DFT results

- cubic intermetallic MoCoAl in F-43m, no. 216: r²SCAN shear modulus μ 94 GPa, tensile modulus 242 GPa
- monoclinic ordered Cd₀.₁₂₅Zn₀.₈₇₅P₂ in Pc, no. 7: r2SCAN+rVV10 calculated density 3.71 g/cm^3, decomposition energy (negative if stable) 6 meV per atom, cohesive energy per atom 3.20 eV/atom